First-principles data

[r2SCAN+D3(BJ)] ZrTi2Sn2Se10 (C2/m), sheet, 2 layers: E_vac − E_CBM = 5.48 eV
[HSE06] Mg2Sn2GeO8 (C2/m), (100) surface, 15.0 Å film: E_vac − E_CBM = 2.99 eV
[HSE06] P2WO8, Si substituting for P in a sheet, 1 in 6 (remark: doubtful): E_vac − E_CBM = 9.09 eV
[r2SCAN] K2Na2HgAs2(11-20) (R-3m), t_film = 10.6 Å: E_vac − E_CBM = 2.32 eV
[HSE06] RbNaSe(100) (P4/nmm), t_film = 7.2 Å: E_vac − E_CBM = 1.98 eV
[optB88-vdW] Y2CI2 (P-3m1), 2D slab, thickness of 3 layers: E_vac − E_CBM = 4.87 eV
[mBEEF] MgPbSe2(11-20) (R3m), t_film = 10.0 Å: E_vac − E_CBM = 3.09 eV
[HSE06] cesium calcium bromide(100) (Cmcm), t_film = 6.4 Å: E_vac − E_CBM = 1.47 eV
[r2SCAN] Hf2Pt2S3Se5, As substituting for S (site 1 of 3) in a sheet, 1 in 9: E_vac − E_CBM = 5.16 eV
[r2SCAN] Pb2SnS2Te(10-10) (P-3m1), t_film = 11.1 Å (remark: doubtful: the cell's symmetry or starting geometry may have kept it from a lower structure): E_vac − E_CBM = 3.89 eV
[r2SCAN] BaBe2N2(101) (I4/mcm), t_film = 4.7 Å: E_vac − E_CBM = 0.89 eV
[r2SCAN+D3(BJ)] YFBr2 (P63/mmc), 2D slab, 1 layer thick: E_vac − E_CBM = 3.39 eV
[PBEsol] LaOH (F-43m), (110) surface, 6.0 Å film: E_vac − E_CBM = 1.25 eV
[HSE06] MgPbSnSe3(11-20) (P3m1), t_film = 10.3 Å: E_vac − E_CBM = 3.63 eV
[r2SCAN] Fe5O8(100) (C2/m), t_film = 9.5 Å: E_vac − E_CBM = 4.32 eV
[MS0] Ti2HgBr4(010) (C2/m), t_film = 5.2 Å: E_vac − E_CBM = 3.47 eV